Relaxed structures from a DFT study of Al on Si's site in a stack of amorphous HfO2 and amorphous SiO2 between TiN(001) electrodes with 1.7 more O per nm²

They can include metastable forms and reference structures, such as a clean host or a free molecule. Learned potentials proposed many of the starting structures, and made any amorphous part.

A periodic cell (AlHf35N65O122Si23Ti65), relaxed in r2SCAN:
311
Lattice="10.79 0 0 0 10.79 0 -0.2897 2.055 31.5144" pbc="T T T"
N 6.371 0.296 0.05
N 3.912 1.948 0.045
N 1.404 3.598 -0.002
N 5.521 4.421 0.016
N 0.552 7.727 0.005
N 4.681 8.558 0.047
N 8.858 9.414 0.043
N 2.221 10.233 0.045
Ti 4.291 10.635 0.013
N 8.044 2.744 0.104
Ti 3.474 4.021 0.141
N 9.687 5.277 0.074
Ti 0.995 5.695 0.136
Ti 5.1 6.497 0.129
N 7.18 6.881 0.073
Ti 2.63 8.142 0.132
Ti 5.944 2.337 0.16
Ti 6.396 0.258 2.14
N 8.46 0.689 2.102
Ti 10.533 1.1 2.081
N 1.796 1.519 2.088
Ti 3.849 1.901 2.127
N 5.964 2.34 2.122
Ti 8.094 2.748 2.117
N 10.112 3.178 2.09
Ti 1.356 3.542 2.133
N 3.464 4.005 2.116
N 7.617 4.83 2.105
Ti 9.65 5.251 2.124
N 0.965 5.67 2.106
Ti 3.043 6.086 2.121
N 5.13 6.504 2.111
Ti 7.231 6.933 2.113
N 9.272 7.336 2.093
Ti 0.507 7.777 2.135
N 2.623 8.169 2.106
Ti 4.74 8.602 2.145
N 6.797 8.99 2.111
Ti 8.857 9.411 2.103
N 0.138 9.829 2.077
Ti 2.197 10.277 2.109
N 4.298 10.648 2.106
Ti 5.587 4.428 2.159
N 10.524 1.107 4.235
Ti 5.959 2.335 4.213
N 8.035 2.759 4.246
N 1.381 3.589 4.229
Ti 3.455 4.008 4.219
N 5.544 4.421 4.238
N 9.686 5.253 4.228
Ti 0.982 5.678 4.207
N 3.049 6.086 4.246
Ti 5.118 6.501 4.21
N 7.208 6.91 4.24
N 0.558 7.753 4.225
Ti 2.631 8.16 4.221
N 4.723 8.575 4.238
N 8.865 9.404 4.218
Ti 4.298 10.652 4.248
N 6.38 11.055 4.24
Ti 8.449 0.69 4.293
Ti 1.808 1.516 4.29
N 3.871 1.931 4.254
Ti 10.098 3.169 4.277
Ti 7.623 4.828 4.273
Ti 9.276 7.328 4.266
Ti 6.806 8.996 4.26
Ti 0.143 9.829 4.26
N 2.218 10.243 4.254
N 5.952 2.339 6.344
Ti 1.358 3.597 6.338
N 3.452 4.013 6.325
Ti 5.542 4.426 6.312
Ti 9.684 5.256 6.319
N 0.972 5.676 6.348
N 5.133 6.497 6.325
Ti 0.563 7.753 6.319
N 2.646 8.164 6.342
Ti 4.737 8.566 6.325
Ti 8.879 9.394 6.33
Ti 6.38 11.041 6.34
N 8.449 0.684 6.38
Ti 10.528 1.094 6.369
N 1.796 1.521 6.382
Ti 3.869 1.946 6.413
Ti 8.018 2.767 6.389
N 10.092 3.174 6.391
N 7.613 4.831 6.367
Ti 3.07 6.088 6.395
Ti 7.194 6.902 6.387
N 9.284 7.323 6.381
N 6.805 8.985 6.4
N 0.151 9.821 6.379
Ti 2.219 10.233 6.399
N 4.301 10.645 6.372
Ti 8.423 0.649 8.442
Ti 1.748 1.569 8.44
Ti 5.93 2.348 8.428
Ti 10.103 3.225 8.443
N 1.348 3.626 8.448
Ti 3.439 4.031 8.376
N 5.519 4.422 8.364
N 9.693 5.241 8.41
Ti 0.921 5.697 8.44
Ti 5.154 6.508 8.4
N 0.572 7.75 8.43
Ti 2.657 8.16 8.421
N 4.76 8.582 8.401
N 8.889 9.391 8.413
Ti 4.363 10.578 8.383
N 10.525 1.104 8.549
N 3.852 1.923 8.537
Ti 7.605 4.785 8.451
N 3.063 6.088 8.53
N 7.222 6.9 8.543
Ti 9.337 7.312 8.468
Ti 6.838 9.04 8.538
Ti 0.12 9.763 8.46
N 6.366 11.048 8.467
N 8.014 2.746 8.605
N 2.262 10.231 8.697
O 2.893 8.074 10.44
O 8.513 0.687 10.488
O 5.834 2.479 10.47
O 7.574 4.766 10.495
O 5.187 6.457 10.527
O 9.232 7.111 10.536
O 0.197 9.9 10.479
O 1.666 1.909 10.595
O 3.128 4.023 10.562
O 1.01 5.807 10.566
O 7.143 8.903 10.601
Hf 3.853 2.095 10.69
O 10.085 3.045 10.685
Hf 3.256 6.112 10.692
Hf 7.178 6.792 10.735
Hf 7.772 2.763 10.931
Hf 10.589 1.002 11.098
Hf 2.152 9.793 11.057
O 3.957 10.839 11.216
Hf 1.025 3.941 11.399
Hf 10.479 7.068 12.038
Hf 7.902 10.141 12.037
O 1.382 8.181 12.398
O 6.814 1.141 12.476
O 1.309 11.096 12.506
O 10.489 5.044 12.63
O 2.627 5.509 12.625
O 9.427 1.096 12.724
O 3.881 2.156 12.736
O 9.368 8.81 12.742
O 7.97 3.477 12.847
O 7.154 6.663 12.841
O 6.104 9.513 12.937
O 5.091 4.481 13.154
Hf 4.921 11.192 13.207
O 1.403 3.141 13.434
Hf 6.844 4.841 13.82
O 4.166 7.704 13.837
Hf 2.313 7.171 13.857
Hf 3.387 3.913 13.968
Hf 8.045 1.755 14.1
O 10.487 6.982 14.188
Hf 6.124 7.916 14.184
Hf 1.828 1.056 14.314
O 3.344 10.377 14.274
O 8.214 10.407 14.404
Hf 10.631 4.746 14.626
Hf 9.808 8.987 14.763
O 5.95 11.639 14.943
O 1.789 5.487 15.038
O 0.199 10.728 15.007
O 3.514 2.094 15.083
O 9.67 2.947 15.052
O 6.768 3.241 15.18
O 6.061 6.168 15.227
O 1.736 8.388 15.396
O 8.551 5.2 15.486
O 7.998 8.122 15.475
O 4.203 4.261 15.82
O 5.518 9.095 15.781
Hf 3.532 9.219 16.12
O 8.19 1.461 16.236
O 1.265 2.025 16.223
Hf 5.104 2.295 16.273
Hf 7.128 10.327 16.273
O 3.478 7.044 16.514
Hf 10.247 1.125 16.563
O 10.318 7.909 16.698
Hf 8.21 3.514 16.772
O -0.054 5.331 16.752
Hf 1.401 6.821 16.824
Hf 5.004 5.734 16.871
Hf 8.626 6.727 16.914
O 9.178 10.111 16.945
O 3.131 10.899 16.955
O 6.222 3.91 17.522
O 6.087 11.608 17.535
O 9.872 2.789 17.734
O 6.719 6.788 17.701
Hf 2.233 1.592 17.993
O 4.089 2.562 18.11
O 0.5 11.077 18.122
O 1.477 8.472 18.191
O 6.981 9.357 18.16
O 8.662 4.979 18.266
Hf 10.309 9.226 18.409
O 4.128 8.997 18.509
Hf 0.06 4.312 18.603
O 1.601 5.798 18.631
O 4.464 6.23 18.761
O 9.138 7.465 18.986
O 1.491 3.127 19.076
Hf 5.732 7.95 19.067
O 7.532 2.131 19.198
Hf 5.813 3.083 19.323
Hf 7.03 10.999 19.351
Hf 2.528 9.187 19.729
O 9.002 10.326 19.926
O 2.72 11.331 19.872
Hf 2.941 5.736 20.117
Hf 8.406 5.936 20.134
O 5.317 12.016 20.137
O 0.457 9.31 20.386
O 7.032 4.327 20.562
O 4.574 4.489 20.623
O 10.147 4.778 20.552
O 6.304 6.68 20.625
O 6.293 9.38 20.606
O 3.082 7.591 20.698
Si 3.914 11.708 20.9
Si 10.013 10.031 21.192
Si 5.875 5.24 21.286
O 1.71 5.144 21.57
O 4.13 10.248 21.615
O 3.738 2.137 21.942
O 10.554 11.337 21.933
Si 0.29 4.529 21.96
O 8.407 6.237 22.05
Si 5.68 9.817 22.038
O 0.415 2.962 22.294
O 9.311 9.056 22.279
O 6.538 11.131 22.473
O 5.741 5.194 22.874
Si 0.455 1.531 23.007
O 5.647 8.741 23.221
O 10.351 5.161 23.258
O 1.981 11.846 23.315
Si 3.375 1.837 23.53
O 6.545 2.79 23.49
Si 8.918 5.881 23.53
O 0.663 8.46 23.621
Si 9.837 8.64 23.775
Si 6.249 12.024 23.829
O 3.2 9.204 24.02
Si 6.393 4.301 24.084
O 4.647 11.794 24.099
O 7.859 4.947 24.341
O 9.138 7.286 24.292
O 10.512 12.207 24.438
O 3.193 3.103 24.503
Si 4.622 8.552 24.468
O 4.325 6.984 24.732
Si 1.78 8.887 24.725
O 9.56 9.807 24.847
O 7.157 11.471 24.997
O 5.394 4.249 25.358
Si -0.207 10.918 25.449
O 1.257 10.216 25.462
Si 3.848 3.895 25.781
O 1.995 7.67 25.773
O 5.141 9.142 25.873
O 2.936 5.211 25.978
Si 3.315 6.754 26.008
Si 7.125 11.573 26.639
O 7.874 2.196 26.945
O 10.277 11.363 26.937
O 7.883 10.212 27.13
O 5.606 11.717 27.081
O 3.759 3.193 27.22
O 4.074 7.254 27.351
Si 4.888 8.681 27.451
O 8.195 4.81 27.581
O 8.664 7.501 27.605
O 1.707 12.503 27.662
O 10.167 3.028 27.821
Si 8.561 3.259 27.951
Si 0.126 12.395 28.013
Si 7.892 8.894 28.088
O 6.317 8.469 28.156
O 4.067 9.757 28.307
Si 2.816 2.619 28.428
Si 8.521 6.126 28.508
Al 4.91 11.27 28.59
O 3.858 12.51 29.332
O 2.003 3.606 29.411
O 9.783 5.649 29.437
O 8.087 2.926 29.465
O 8.671 9.278 29.462
O -0.095 11.825 29.492
O 7.329 6.493 29.554
O 6.325 11.053 29.582
Ti 8.143 2.783 31.271
Ti 1.58 3.604 31.255
Ti 9.869 5.284 31.252
Ti 7.273 6.849 31.346
Ti 8.955 9.35 31.258
Ti 6.505 11.061 31.314
Ti -0.144 11.857 31.318
N 10.257 3.196 31.51
N 2.755 8.139 31.491
